DFT results

formula & case & method & remark & result \\
\hline
Ru(0001) (clean surface) & tetrakis(tert-butoxo)hafnium adsorbed on a full inhibitor layer of butylphosphonic acid (bound by BuPO3H2 → PC4H10O3* + ½ H2; 5.7 per nm²), less one molecule per cell,, simulation cell cross-section 1.57 nm² & r2SCAN+rVV10 & the reference layer relaxed to a lower form & shortest distance from the molecule's H to an inhibitor's H 2.20 Å; height of the precursor's Hf above the undisturbed layer's top heavy atom 2.8 Å; net Bader charge of the adsorbed molecule 0.02 e \\
hydroxylated m-ZrO$_2$(-111), bridging OH coverage 4.5 nm⁻² & bis(ethylcyclopentadienyl)ruthenium adsorbed on a full inhibitor layer of acetylacetone (enol) (bound by Hacac + OH* → C5H7O2* + H2O; 3.0 per nm²), simulation cell cross-section 1.33 nm² & r2SCAN+rVV10 & - & shortest distance from the molecule's H to an inhibitor's H 2.16 Å; height of the precursor's Ru above the undisturbed layer's top heavy atom 2.3 Å; net Bader charge of the adsorbed molecule 0.00 e \\